Simulation summary

Task: estimate the LDA (Quantum ESPRESSO, on a learned potential's structure) result for the C-doped Cu Σ3(111) GB (GB model 2, interstitial site 1, 6× supercell).
Answer: GB segregation energy E$_{seg}$ per defect -0.265 eV and specific grain-boundary energy -0.0379 J m-2

Q: What does PET-MAD (a learned potential) give for the Cu Σ11(113) grain boundary with S at interstitial site 1?
A: The GB segregation energy E$_{seg}$ per defect is 0.145 eV, the specific grain-boundary energy is 0.563 J m-2 and the grain-boundary free volume is 1.61 Å.

Q: What does PET-MAD (a learned potential) give for a (10-13) grain boundary in Ru with C in hole 1 and C for its roomy atom?
A: The GB segregation energy E$_{seg}$ per defect is 0.113 eV and the grain-boundary free volume is 0.765 Å.

Q: What does PET-MAD (a learned potential) give for a (11-24) grain boundary in Ru, second form, with S in hole 1?
A: The GB segregation energy E$_{seg}$ per defect is -1.55 eV, the specific grain-boundary energy is 1.04 J m-2 and the grain-boundary free volume is 0.575 Å.